Simulation summary

crystal; symmetry; theory; remark; mean electron effective mass [electron masses]
Ga4AlAs3N2; C2; AK13; -; 0.13
ordered Pb2CdS1.5Se1.5; C2/m; r²SCAN; doubtful; 0.19
NaLaBi2O6; R3; r²SCAN; -; 0.49
AgGa4AlS8; P-42m; GGA-PBEsol; -; 0.23
NaScIn2Cl6; R3; r²SCAN+SOC; doubtful; 3.20
BaV2F6; P-31m; HSE; not the ground state; 0.55
NaLi2F3; Immm; GGA-PBEsol; -; 0.67
platinum(II) sulfate; I-4; optB86b-vdW; -; 3.65